{"compound": "Cl–H bond scission in adsorbed HCl on Mo(110) with a Cl precoverage of 8.9 × 10^14 cm⁻²", "system": "slab area 1.12 × 10⁻¹⁴ cm² per cell", "method": "RPBE//rev-vdW-DF2", "remark": "not checked against measurements; the layer rearranges into a higher form than its reference, and a lower one may exist", "reaction energy with each species adsorbed separately [eV]": 0.27}
{"compound": "dissociation of adsorbed AlHI2 into adsorbed AlHI and I on the Al/Ni-terminated NiAl(110) surface", "method": "optB88-vdW//rev-vdW-DF2", "remark": "this method puts whole depositions too far uphill", "reaction energy with each species adsorbed separately [eV]": 0.01}
{"compound": "dissociation of adsorbed SiH2Cl into adsorbed SiH2 and Cl on the Co/Si-terminated CoSi2(110) surface", "method": "RPBE//rev-vdW-DF2", "remark": "not checked against measurements", "reaction energy with each species adsorbed separately [eV]": 0.11}
{"compound": "Al(CH3)2Br* fragmentation step giving Al(CH3)Br* + CH3* on an Al3Sc(111) slab with an Al/Sc mixed termination", "method": "optB88-vdW//rev-vdW-DF2", "remark": "this method puts whole depositions too far uphill", "reaction energy with each species adsorbed separately [eV]": -0.09}